Computed values

r2SCAN+rVV10 run on amorphous SiO2 terminated with free OH groups at 1.4 per nm², etch step (*O)2SiF2 + HF(g) + NH3(g) → (*O)SiF3 + *OH + NH3(g) (HF breaking the Si-O back bond, with NH3 as the proton's relay; once the site has reacted with 1 HF), 1.45 nm² slab cell, reaction at the Si with starting bonds of 1.58 and 1.58 Å to F and 1.59 and 1.60 Å to O, of which the 1.60 Å one is cleaved (remark: one patch of a glass that a learned potential made; one site of one small amorphous model; the surface is metastable, as it has a lower form) finished: vibrational zero-point energy of the separated products relative to that of the separated reactants = 0.08 eV
r2SCAN+rVV10 run on bare bixbyite-type Y2O3(111), ligand transfer O* + BF3 → O-BF2* + F*, which hands F to a top Y atom (originally bonded to 5 O), 1.94 nm² supercell (remark: the ligand ends on another atom) finished: ΔZPE of reaction (separated reactants → product) = 0.01 eV
r2SCAN+rVV10 run on Si(100)-(2×1), with one H on each dimer atom, etch step (*Si)2(*SiH)Si• + IF5(g) → (*Si)2(*SiH)SiF + IF4(g) (the dangling bond taking F from IF5), 1.18 nm² cell (remark: other bonds change too) finished: vibrational zero-point energy of the separated products relative to that of the separated reactants = -0.04 eV
r2SCAN+rVV10 run on bare GaAs(110), etch step (*As)2(*AsCl)GaCl → the surface without it + GaCl(g) (GaCl leaving; once the site has reacted with 1 Cl2), 1.35 nm² cell finished: ΔZPE of reaction to the separated products = -0.06 eV
r2SCAN+rVV10 run on hydrogen-passivated Si0.5Ge0.5(100)-2×1 surface with a single H bonded to every dimer atom, etch step (*GeH)(*Si)2SiH + F2(g) → (*GeH)(*Si)SiHF + *SiF (F2 breaking the Si-Si back bond), Si site, nearest neighbors before the step: H 1.49 Å, Si 2.35 Å, Si 2.36 Å, Ge 2.46 Å, bond broken: 2.36 Å, cell area: 1.22 nm² (remark: one random arrangement of the alloy) finished: ΔZPE of reaction, from isolated reactants to product = 0.08 eV
r2SCAN+rVV10 run on amorphous Si3N4 with NH2 and NH surface densities of 4.3 and 4.3 nm⁻², etch step (*N)2SiF2 + HF(g) → (*N)SiF3 + *NH (HF breaking the Si-N back bond, with a neighbouring group of the surface as the proton's relay; once the site has reacted with 1 HF), 1.16 nm² slab cell, reaction at the Si with starting bonds of 1.59 and 1.60 Å to F and 1.72 and 1.73 Å to N, of which the 1.73 Å one is cleaved (remark: its edge-sharing tetrahedra may be unusually reactive; one patch of a glass that a learned potential made; one site of one small amorphous model; the surface is metastable, as it has a lower form) finished: ΔZPE of reaction, from isolated reactants to product = 0.12 eV
r2SCAN+rVV10 run on unpassivated RuO2(110) surface, etch step CCl4(g) → CCl3 (on 1 Ru) + Cl (on 1 Ru), where the CCl3 is held only through its Cl, with no bond from its C to the surface (CCl4 breaking its C-Cl bond), 1.18 nm² supercell (remark: a far lower form of the product probably exists; r2SCAN+rVV10's magnetism here may be an artefact) finished: ΔZPE of reaction (separated reactants → product) = 0.01 eV
r2SCAN+rVV10 run on H12Si108 model of a-Si:H with 10% H, reaction Si-Si + H2S → Si-SH + H-Si of one molecule with one Si-Si bond, at one 2.45 Å bond picked for a low product, with the attacked Si bonded to 1 H and 3 Si, and the leaving Si to 4 Si at angles of 109°, 119° and 122° to the bond (remark: a learned potential made the glass; some cells of the glass have a lower form; includes a settling of the glass itself) finished: ΔZPE of reaction (vs. free molecule + bare glass) = 0.06 eV
r2SCAN+rVV10 run on bare bixbyite-type In2O3(111), ligand transfer O* + POCl3 → O-POCl2* + Cl*, which hands Cl to a top In atom (originally bonded to 5 O), 1.78 nm² supercell (remark: the ligand ends on another atom) finished: ΔZPE of reaction (separated reactants → product) = 0.05 eV
r2SCAN+rVV10 run on fluorinated α-Al2O3(0001), θ(F) = 15.3 nm⁻², ligand transfer F* + Al(C2H5)3 → C2H5* + AlF(C2H5)2, which hands C2H5 to a top Al atom (originally bonded to 3 O and 3 F), 1.37 nm² supercell (remark: a surface atom is also pulled from its site; the product has a lower form) finished: difference in zero-point vibrational energy between the separated products and the separated reactants = -0.01 eV
r2SCAN+rVV10 run on La2Hf2O7 in non-crystalline form, reaction La-O + HF → La-F + H-O of one molecule with one La-O bond, at one typical 2.55 Å bond of the attacked LaO8 unit, leaving-group O attached to 1 Hf and 3 La, its other bonds at 90°, 102° and 103° to this one (remark: a learned potential made the glass; other bonds change too; the molecule falls apart with no barrier; the attacked bond doesn't fully break) finished: ΔZPE of reaction (vs. free molecule + bare glass) = 0.11 eV
r2SCAN+rVV10 run on (01-12) face of α-AlF3 after addition of one AlF3 formula unit, ligand transfer F* + Al(CH3)3 → CH3* + AlF(CH3)2, which hands CH3 to the added Al atom (originally bonded to 5 F; already with 2 CH3 in place of as many F), 1.92 nm² supercell (remark: other bonds change too; the product has a lower form) finished: difference in zero-point vibrational energy between the separated products and the separated reactants = 0.00 eV
r2SCAN+rVV10 run on Al(111) clean surface, reaction Cu(acac)2 → Cu(acac)* + acac* (dissociative adsorption), 1.10 nm² supercell finished: ΔZPE of reaction (separated reactants → product) = -0.03 eV
r2SCAN+rVV10 run on GaN(10-10) (clean surface), etch step (*N)2(*NH)GaF → the surface without it + GaF(g) (GaF leaving; once the site has reacted with 1 HF), cell area 0.99 nm² finished: ΔZPE of reaction to the separated products = -0.12 eV
r2SCAN+rVV10 run on SrTiO3 in non-crystalline form, reaction Sr-O + HF → Sr-F + H-O of one molecule with one Sr-O bond, at one 2.55 Å bond chosen for a low-lying TS, where the attacked Sr has 6 O neighbors and the leaving O has 1 Ti and 3 Sr, at 93°, 100° and 143° to the bond (remark: a learned potential made the glass; other bonds change too; the molecule falls apart with no barrier; the attacked bond doesn't fully break) finished: ΔZPE of reaction (vs. free molecule + bare glass) = 0.08 eV
r2SCAN+rVV10 run on amorphous WO3, reaction W-O + H2O → W-OH + H-O of one molecule with one W-O bond, at one 2.06 Å bond picked for a low transition state, with the attacked W bonded to 6 O, and the leaving O to 2 W at an angle of 105° to the bond (remark: a learned potential made the glass; other bonds change too; its cells are open ones, with large voids; the molecule falls apart with no barrier; includes a lasting rearrangement of the glass) finished: ΔZPE of reaction (vs. free molecule + bare glass) = 0.08 eV
r2SCAN+rVV10 run on bare Rh(111), reaction AlMe2(OiPr) → AlMe(OiPr)* + Me* (dissociative adsorption), 0.99 nm² cell (remark: r2SCAN+rVV10's magnetism here may be an artefact) finished: ΔZPE of reaction (separated reactants → product) = -0.02 eV
r2SCAN+rVV10 run on H/Ge(001)-(2×1), reaction SiH3(g) + H* → SiH4(g) (abstraction by a radical) at a surface Sn atom next to Ge, 2.56 nm² supercell finished: zero-point vibrational contribution to the energy of reaction, from isolated reactants to isolated products = 0.10 eV
r2SCAN+rVV10 run on MgAl2O4 in non-crystalline form, reaction Mg-O + HF → Mg-F + H-O of one molecule with one Mg-O bond, at one typical 2.2 Å bond of the attacked MgO5 unit, leaving-group O attached to 2 Al and 2 Mg, its other bonds at 90°, 95° and 106° to this one (remark: a learned potential made the glass; other bonds change too; the molecule falls apart with no barrier) finished: ΔZPE of reaction (vs. free molecule + bare glass) = 0.11 eV
r2SCAN+rVV10 run on Nb2O5 in non-crystalline form, reaction Nb-O + HBr → Nb-Br + H-O of one molecule with one Nb-O bond, one bond selected for low product energy, r = 2.15 Å, CN(attacked Nb) = 6 O, CN(leaving O) = 3 Nb, angles to the bond at the leaving atom 100° and 103° (remark: a learned potential made the glass; other bonds change too; the molecule splits at another bond first; the attacked bond doesn't fully break) finished: ΔZPE of reaction (vs. free molecule + bare glass) = 0.17 eV
r2SCAN+rVV10 run on amorphous Si2N2O terminated with 1.7 NH2, 3.4 OH and 3.4 NH groups per nm², etch step (*O)Si(OH)3 + H2O(g) → *OH + Si(OH)4(g) (H2O breaking the last Si-O back bond, with a neighbouring group of the surface as the proton's relay; once the site has reacted with 2 H2O), Si site with initial Si-O bond lengths of 1.62, 1.62, 1.63 and 1.63 Å, cleavage of the 1.62 Å bond, 1.18 nm² surface cell (remark: its edge-sharing tetrahedra may be unusually reactive; one patch of a glass that a learned potential made; one site of one small amorphous model; the surface is metastable, as it has a lower form) finished: vibrational zero-point energy of the separated products relative to that of the separated reactants = -0.01 eV
r2SCAN+rVV10 run on Ge(111), with one F on each top Ge atom, etch step (*Ge)2GeF2 + Cl2(g) → (*Ge)GeClF2 + *GeCl (Cl2 breaking the Ge-Ge back bond; once the site has reacted with 1 F2), 1.25 nm² cell (remark: an adsorbed atom starts beneath the surface; other bonds change too) finished: ΔZPE of reaction (separated reactants → product) = 0.03 eV
r2SCAN+rVV10 run on otherwise clean Si(001)-2×1 in which one Sb atom sits in the nearest like top site that has no bond to the site, reaction Cl* + H* → HCl(g) (recombinative desorption) at neighbouring atoms of two dimers in one row (Si-Cl and Si-H), 2.36 nm² supercell finished: ΔZPE of reaction (to separated products) = -0.09 eV
r2SCAN+rVV10 run on bare InAs(110), etch step (*As)2(*AsBr)InBr → the surface without it + InBr(g) (InBr leaving; once the site has reacted with 1 Br2), 1.57 nm² cell finished: ΔZPE of reaction with the products at infinite separation = -0.04 eV